HSE06 (partly with r2SCAN force constants) + T-matrix and Boltzmann transport gives nitrogen on the oxygen site (N_O) in rutile germanium dioxide in P4₂/mnm (neutral, 1 unpaired electron, 1e20 defects/cm³) (remark: the same calculation in r2SCAN missed its lab check; leaves out scattering by the defect's spin or reorientation) an avg. phonon-defect scattering rate (ΔIFC only, f = 1.5 THz) of 0.026 ns⁻¹, an avg. phonon-defect scattering rate (ΔIFC only, f = 2 THz) of 0.084 ns⁻¹, an avg. phonon-defect scattering rate (ΔIFC only, f = 3 THz) of 0.49 ns⁻¹, an avg. phonon-defect scattering rate (ΔIFC only, f = 4 THz) of 2.8 ns⁻¹, an avg. phonon-defect scattering rate (ΔIFC only, f = 6 THz) of 11 ns⁻¹ and an avg. phonon-defect scattering rate (ΔIFC only, f = 8 THz) of 6.3 ns⁻¹.
LAK on r2SCAN geometries predicts that heavily doped SiGe (F-43m) with 3.7% substitution of Ge by Bi ([Bi] = 8.7×10²⁰ cm⁻³) (ordered alloy, periodic array of neutral dopants, at the undoped r2SCAN lattice, no spin-orbit coupling) (remark: not checked against measurements) has a VBM shift upon doping, with host-core alignment of -0.026 eV, a Bloch character retained by the valence band edge of 99 %, a Bi share of the VB edge of 3.4 %, a doping-induced conduction band edge shift (aligned at the host cores) of -0.092 eV, an unfolded spectral weight of the conduction band minimum of 92 % and a percentage contribution of bismuth to the conduction band minimum (CBM) of 6.3 %.
ωB97M-V/C-PCM//B3LYP-D4 gives Si–N bond cleavage in Si(OH)₃-N(CH₃)₂ (a cluster model of SiCN) by HF in aqueous solution (3 further explicit waters, etchant at 1 mol/L, associative path) (remark: this method missed its lab check; the change with temperature is unreliable; ωB97M-V's Si-N barriers are far below those from measured etch rates) a log10 of the Eyring rate constant per bond (s⁻¹) at 80 °C and 1 M etchant of 10.4.
PBE0-D3(BJ)/SMD//B3LYP-D4 with no outer waters predicts that the aqueous conversion of [Co(C2H4NO2)(OH)(H2O)3] (octahedral, quartet, ligand bound by 1 amine N and 1 carboxyl O) to [Co(C2H4NO2)(OH)(H2O)2] (trigonal bipyramidal, quartet, ligand bound by 1 amine N and 1 carboxyl O) (balanced by liquid water; ligand, in any protonation state: glycinate) (remark: not checked against measurements) has a ΔG°(25 °C) of -5.3 kJ/mol.
r2SCAN+rVV10 gives HfO₂:Si in the polar orthorhombic phase at 6.25% cation substitution, the dopants filling adjacent (010) cation planes in turn (stress-free, Hf30Si2O64 cell) a crystal volume per cation-sublattice site of 32.97 Å3 and a mean polar shift of the anions from ideal fluorite positions of 0.225 Å.
transition-state theory on rev-vdW-DF2//r2SCAN+rVV10 gives trichloro(cyclopentadienyl)hafnium adsorbed on a full inhibitor layer of acetic acid (bound by AcOH + NH2* → C2H3O2* + NH3; 4.3 per nm²) on a-Si₃N₄ with 4.3 NH₂/nm² and 4.3 NH/nm² (1.16 nm² cell) (remark: not checked against measurements; one patch of a glass that a learned potential made; the slab has a lower form; with estimated vibrations) a log10 of the molecular desorption rate constant in s⁻¹ at 150 °C of 12.5.
collision-limit rate theory on PW6B95-D3(BJ)//ωB97X-D3(BJ) predicts that the gas-phase ligand-exchange reaction HfCl₄ + AlI₃ → HfCl₃I + AlClI₂ (remark: not checked against measurements; no saddle was found, and the real rate may be far lower) has an upper-bound log₁₀[k∞(100 °C)/(cm³ molec⁻¹ s⁻¹)] of -10.0, an upper-bound log₁₀[k∞(200 °C)/(cm³ molec⁻¹ s⁻¹)] of -9.9, an upper-bound log₁₀[k∞(300 °C)/(cm³ molec⁻¹ s⁻¹)] of -9.8 and an upper-bound log₁₀[k∞(400 °C)/(cm³ molec⁻¹ s⁻¹)] of -9.8.
ωB97M-V/SMD//B3LYP-D4 with 12 explicit outer waters predicts that aqueous complex formation ([Hf(OH)₂(H₂O)₆]^2+ + C₂H₄O₂ = [Hf(C₂H₃O₂)(OH)(H₂O)₄]^2+ + 3 H₂O) (ligand, in any protonation state: acetate) (remark: not checked against measurements, and ωB97M-V/SMD's mean absolute error on binding constants is 1.8 log units) has a log K value for the reaction at 25 °C of 4.3 and a standard reaction free energy ΔG° at 25 °C of -24.6 kJ/mol.
r2SCAN+rVV10 predicts that the reaction Si-N + CH3OH → Si-OCH3 + H-N of one molecule with one Si-N bond in amorphous hydrogenated silicon nitride (SiN:H) with 20 atomic percent hydrogen (simulation cell Si₄₄N₆₂H₂₆) (at one 1.76 Å bond picked as typical, with the attacked Si bonded to 4 N, and the leaving N to 1 H and 2 Si at angles of 103° and 121° to the bond) (remark: not checked against measurements; the glass is a bond-switching model; other bonds change too) has a relative energy ΔE of the reactant complex (free gas + empty glass = 0) of 0.81 eV.
a collision-limit estimate on ωB97M(2)//PBE0-D3(BJ) predicts that the gas-phase reaction Si(nBu)(OMe)3 → Si(OMe)3 + nBu (remark: not checked against measurements) has a log10 k∞ (s⁻¹), upper bound, 200 °C of -23.3, a log10 k∞ (s⁻¹), upper bound, 300 °C of -15.6 and a log10 k∞ (s⁻¹), upper bound, 400 °C of -10.2.
LAK + defect scattering theory gives a silicon-on-nickel antisite defect (Si_Ni) in nickel disilicide in Fm3̄m (remark: not checked against measurements; the real crystal may never be dilute in its defects) a residual resistivity per atomic percent in the dilute limit of 16.8 μΩ cm per at.%.
DLPNO-CCSD(T)/CBS//B3LYP-D4 plus ωB97M-V/SMD solvation predicts that the aqueous cleavage of the Si-N bond of Si(NH2)3-NHCH3 (a cluster model of SiCN) by OH⁻ (3 further explicit waters, etchant at 1 mol/L, associative path) (remark: this method missed its lab check) has a Gibbs free energy of the reactant complex relative to the separated reactants at 25 °C of 26.8 kJ/mol, a Gibbs free energy of the first transition state (Si-O bond formation) relative to the separated reactants at 25 °C of 80.0 kJ/mol, a ΔG for forming the first intermediate, an adduct, from the separate reactants at 25 °C of 44.2 kJ/mol, a G(INT2, adduct) − G(separated reactants) at 25 °C of 26.8 kJ/mol and a ΔG(separated reactants → product complex) at 25 °C of -29.2 kJ/mol.
r2SCAN meta-GGA predicts that a near-interface Si dangling bond backed by three Si, SiO₂ on Si(001), model 3 (0.8 Å into the Si from interface 2, total charge +1, reaction: Si-H + H in a bond of the channel → bare Si + H2) (remark: one path at one site in one model; the H2 is bound to the site; the reactants have a lower arrangement; the same calculation in HSE06 missed its lab check) has an activation barrier in the forward direction of 0.83 eV and a reaction energy of 0.51 eV.
r2SCAN-D4/SMD//B3LYP-D4 with no outer waters predicts that the aqueous conversion of [Hg(NH3)3(H2O)2]²⁺ (trigonal bipyramidal, singlet) to [Hg(NH3)3(H2O)]²⁺ (tetrahedral, singlet) (balanced by liquid water) (remark: not checked against measurements) has a ΔG°(25 °C) of -4.7 kJ/mol.
B2GP-PLYP-D3(BJ)//ωB97X-D3(BJ) predicts that gaseous Ir(CO)3 (name: tricarbonyliridium) (remark: not checked against measurements) has an IE_v of 8.05 eV, a first adiabatic ionization energy of 7.75 eV, a vertical electron affinity EA_v of 2.11 eV, an electron affinity (adiabatic) of 2.78 eV and an anion vertical electron detachment energy (VEDE) of 3.65 eV.
HSE06 hybrid DFT gives a near-interface C dangling bond backed by three Si, SiO₂ on 4H-SiC(11̄00) (0.4 Å into the 4H-SiC from interface 1) (remark: one site in one model; this method failed its lab check) an effective U for charge state 0 of 2.13 eV.
RPBE + Boltzmann transport predicts that η2-CuAl in C2/m (remark: the same calculation in r2SCAN missed its lab check) has a phonon-limited resistivity at 295 K, xx component, along a of 6.62 μΩ cm, an electron–phonon-limited resistivity ρyy(295 K) along b of 4.55 μΩ cm, a phonon-limited resistivity at 295 K, zz component of 5.51 μΩ cm, a phonon-limited ρxz at T = 295 K of 0.759 μΩ cm and a phonon-limited electrical resistivity at 295 K, averaged over directions of 5.38 μΩ cm.
RPBE//rev-vdW-DF2 predicts that the elementary step Al(CH₃)I* + * → Al(CH₃)* + I* on Mo(110) (remark: an adsorbate has partly split; a pose with a barely broken bond is lower; an earlier saddle may be higher; the top lies below the separated reactants or products) has a forward activation barrier from the adsorbed reactant of -0.05 eV.
LAK on r2SCAN geometries predicts that a Zn atom (neighbours O at 1.90, 1.92 and 1.92 Å; nearest metal In at 2.73 Å; 1.96 Å from the defect) at an O vacancy (charge +1; the missing O was bonded to 2 In and 2 Zn; nearest metals Zn at 2.0 Å, In at 2.0 Å, In at 2.1 Å, Zn at 2.2 Å and Zn at 3.1 Å) in amorphous indium gallium zinc oxide with an atomic ratio of In:Ga:Zn = 5:1:6 (remark: not checked against measurements; a learned potential made the glass; it may ionize in a larger cell; the isotropic part lacks core polarization; this form is never the stable one in HSE06) has an isotropic value of the ⁶⁷Zn hyperfine A tensor of 163 MHz, a smallest-magnitude principal value of the ⁶⁷Zn hyperfine tensor of 152 MHz, a principal ⁶⁷Zn HFCC (middle in magnitude) of 153 MHz and a principal ⁶⁷Zn hyperfine coupling constant of largest magnitude of 184 MHz.
rev-vdW-DF2//r2SCAN+rVV10 predicts that SiMe3(NHSiMe3) adsorbed on amorphous SiO2 with 4.1 Si-CH3 per nm² (coverage 0.69 per nm², intact) (remark: not checked against measurements; one small patch, and a learned potential made the glass) has an adsorption energy, defined as E(adsorbate/surface) − E(surface) − E(free adsorbate) of -0.59 eV.
ωB97M-V//ωB97X-D3(BJ) gives the gas-phase dissociation ReO3(OH)⁻ → ReO3⁻ + OH (remark: not checked against measurements) a dissociation energy at 0 K of 2.60 eV.
r2SCAN meta-GGA predicts that Ta replacing Ag at the peak of the γ-surface path for a 1/6[112̄] displacement on (111) in silver in Fm3̄m (remark: not checked against measurements) has an E_seg at the site nearest the fault plane, negative for binding of 0.077 eV, a ΔE_seg (most favorable site near the fault, negative = segregation favored) of 0.006 eV and a change in fault energy per 1% of sites, estimated for a dilute random solid solution of 4.3 mJ/m².
rev-vdW-DF2 predicts that H atom transfer from adsorbed CNH to the Si-terminated NbSi₂(101̄2) surface, leaving CN* (remark: this method missed its lab check; the surface itself rearranges) has a forward activation barrier from the adsorbed reactant of 1.37 eV.
HSE06 hybrid DFT predicts that interstitial lithium (Liᵢ) in zinc oxide (in its lowest form at each charge) (remark: not checked against measurements) has a ΔE^f (q = +1, EF = Ev, hydrostatic, ΔV/V0 = -1.5%) of 82 meV, a ΔE^f (q = +1, EF = Ev, hydrostatic, ΔV/V0 = +1.5%) of -81 meV, a change in defect formation energy at -2% biaxial strain in the (001) plane for charge state +1, with the Fermi level at the VBM of 144 meV, a change in defect formation energy at +2% biaxial strain in the (001) plane for charge state +1, with the Fermi level at the VBM of -138 meV, a ΔEf (q = +1, EF = E_VBM) at -1% strain under uniaxial stress along [100] of 37 meV and a ΔEf (q = +1, EF = E_VBM) at +1% strain under uniaxial stress along [100] of -4 meV.
r2SCAN-D4//ωB97X-D3(BJ) gives the gas-phase ion-pair formation e⁻ + AlH3(NCMe) → AlH3⁻ + MeCN⁺ + e⁻ (NCMe: acetonitrile) (remark: not checked against measurements) a thermochemical threshold at 0 K of 12.08 eV.
r2SCAN meta-GGA gives an O atom (bonded to 1 In and 2 Ga; 2.90 Å from the defect) at an O vacancy (charge 0; the missing O was bonded to 1 In and 2 Ga; nearest metals Ga at 1.4 Å, Ga at 1.6 Å, In at 2.6 Å, In at 3.8 Å and In at 3.9 Å) in a-In-Ga-O (cation ratio In:Ga = 1:1) (remark: such values missed their lab check; a learned potential made the glass) a ¹⁷O C_Q of 4.73 MHz and a ηQ of 0.55.
r2SCAN+rVV10//rev-vdW-DF2 gives the dissociation of adsorbed CH₃C(C)CH into adsorbed CH₃CC and CH on the Si-terminated Mo₃Si(110) surface (remark: the same calculation in rev-vdW-DF2 missed its lab check) a forward activation barrier from the adsorbed reactant of 1.71 eV.
r2SCAN meta-GGA gives the CsCl-type NiAl(110) / about 10 Å of melt-quenched Ta3SiN2 / CsCl-type NiAl(110) junction (mean of 3 small samples, listed from the bottom up, close-packed rows parallel) (remark: this method missed its lab check; a learned potential made the glass) a minimum rigid work of separation over all cuts of 3.48 J/m2 and a relaxed work of separation at the weakest unrelaxed cut of 2.71 J/m2.
r2SCAN on HSE06 geometries gives F on O's site next to interstitial F in InGaZnO4 in P2/m (Ga and Zn ordered in rows, charge +2, spin 1, on the O site with 2 Ga and 2 Zn at a mean 1.99 Å, about C1 symmetry, nucleus: O with 1 Ga at 1.90 Å and 2 Zn at 2.00 Å, 6.61 Å from the atom with the most spin) (remark: the defect's images may have set the spin's place; in a test radical the isotropic part was over 25% off the all-electron value) a Fermi contact hyperfine coupling a_iso of ¹⁷O of -40.3 MHz and a uniaxial hyperfine constant b of the oxygen-17 nucleus (A∥ = a + 2b) of -32.9 MHz.
a mean-field microkinetic model on optB88-vdW//rev-vdW-DF2 (worse than guessing on published processes) predicts that thermal Ru ALD on Ru(0001) with Ru(MeCp)2 as precursor and CH₃OH as the subsequent co-reactant (doses: 10 Pa for 2 s then 100 Pa for 10 s, with 5 s purges) (remark: this model missed its lab check; the model has no sink for the precursor's carbon, so any that stays limits growth; no growth of Ru, with solid C favoured; that may be false, as this functional puts deposition too far uphill) has a net per-cycle Ru growth at 100 °C of 0.00 atoms/nm², a net per-cycle Ru growth at 200 °C of 0.00 atoms/nm², a net per-cycle Ru growth at 300 °C of 0.00 atoms/nm² and a net per-cycle Ru growth at 400 °C of 0.00 atoms/nm².
r2SCAN+rVV10//rev-vdW-DF2 predicts that SiHCl₂* → SiCl₂* + H* on the Si/Ti-terminated C54-TiSi₂(131) surface (lattice parameters a < b < c) (remark: the same calculation in rev-vdW-DF2 missed its lab check; the barrier may be too low, as DFT didn't follow the whole path) has a forward activation barrier from the adsorbed reactant of 0.72 eV.
ωB97M-V//r2SCAN+rVV10 predicts that HF on hydroxylated α-Al₂O₃(11̄02) (4.1 terminal OH, 4.1 bridging OH per nm²) (coverage 0.82 per nm², reacted: split into F (on Al) and H (on O), 1 F-H bond opened) (remark: not checked against measurements) has a ΔE_ads, reactive, from the gas phase (exothermic < 0) of -2.54 eV.